Calculated properties

| compound | space group | functional | remark | result |
|---|---|---|---|---|
| Rb2Te2 | P-62m | r2SCAN+rVV10 | - | hole mass (in the ab plane) 3.4 m_e; hole mass (along c) 0.70 m_e |
| Li4ScNp3S8 | R-3m | r²SCAN | - | nearest neighbours (Sc–S) 2.64 Å; nearest neighbours (Li–S) 2.71 Å; nearest neighbours (Np–S) 2.77 Å |
| La2Au2Ga3 | C2/m | r²SCAN | - | width of hyperbolic range 0.00 eV; mean interband ε2 from 800 to 2500 nm 43 |
| C13H15IO4 | P1 | r2SCAN+rVV10 shifted to the HSE06 gap | - | refractive index at 589 nm (at 46° from b) 1.69; refractive index at 589 nm (at 3° from a) 1.75; refractive index at 589 nm (at 44° from c) 1.83 |
| TlPuVO6 | C2 | HSE06 | - | computed band gap 2.7 eV |
| BaSrNH | R3m | r²SCAN | - | electron mass (in the ab plane) 1.1 m_e; electron mass (along c) 2.3 m_e |
| antifluorite K2Se | Fm-3m | r2SCAN+rVV10 shifted to the HSE06 gap | - | onset of direct absorption at 10 per μm 3.79 eV; direct absorption at 589 nm 0.00 per μm; efficiency of an ideal solar cell 0.5 μm thick by direct absorption 2.6 % |
| SrPt2Au3 | P6/mmm | r²SCAN | - | mean Bader basin volume (Sr) 18.3 Å³; mean Bader basin volume (Pt) 20.4 Å³; mean Bader basin volume (Au) 20.8 Å³ |
| Pd2Te2Se | P21/m | r²SCAN | metallic, and in good metals electrons carry most of the heat | bulk over shear modulus 3.41; longitudinal sound speed 3.43 km/s; transverse sound speed 1.58 km/s; mean sound speed 1.78 km/s; Debye temperature 186 K; minimum lattice thermal conductivity 0.45 W/(m K) |
| Cs2TiW3O12 | R-3m | r²SCAN | - | electrons per atom (filled shells, Cs 5p) 6.0; band centre from the valence band top (filled shells, Cs 5p) -6.15 eV; electrons per atom (filled shells, Ti 3d) 1.9; band centre from the valence band top (filled shells, Ti 3d) -2.74 eV; electrons per atom (filled shells, W 5d) 3.0; band centre from the valence band top (filled shells, W 5d) -4.12 eV |
| In3ZrS6 | P21/m | r²SCAN | - | nearest neighbours (In–S) 2.43 Å; nearest neighbours (Zr–S) 2.68 Å |
| La2Ga2Ge | Cmcm | r²SCAN | - | elastic constant (C44) 45.7 GPa; elastic constant (C55) 66.3 GPa; elastic constant (C66) 42.5 GPa |
| ZnN2F2 | P-3m1 | r2SCAN+rVV10 shifted to the HSE06 gap | - | refractive index at long wavelengths 1.46; electronic permittivity 2.14; refractive index at 589 nm 1.47; birefringence at long wavelengths 0.106; birefringence at 589 nm 0.110; Abbe number 86 |
| Rb3La2PuS6 | C2/m | r2SCAN+rVV10 | - | magnetisation 0.16 T |
| Co2IrSi | F-43m | r²SCAN | - | mean Bader basin volume (Co) 9.9 Å³; mean Bader basin volume (Ir) 18.1 Å³; mean Bader basin volume (Si) 9.7 Å³ |
| Cs2GeSe4 | C2/m | r2SCAN+rVV10 | - | elastic constant (C11) 33.9 GPa; elastic constant (C12) 7.1 GPa; elastic constant (C13) 11.9 GPa; elastic constant (C22) 33.3 GPa; elastic constant (C23) 6.3 GPa; elastic constant (C33) 30.1 GPa |